compound; symmetry; method; remark; result
Zr₇N₈(-212) surface; No. 2; r2SCAN meta-GGA; on (−212), next to N and Zr; "barrier to splitting adsorbed H2 in r2SCAN 0.52 eV; barrier to splitting gaseous H2 in r2SCAN 0.388 eV; energy of H2's fragments side by side in r2SCAN -0.16 eV; transition-state energy for splitting H2 in r2SCAN 0.39 eV"
CrIr7N16; P1; r2SCAN meta-GGA; -; calculated band gap 0.0 eV